Computed values

Task: estimate the vdW-DF3-opt2 result for TlIrO3 (R-3, No. 148).
Answer: E_form -0.9 eV per atom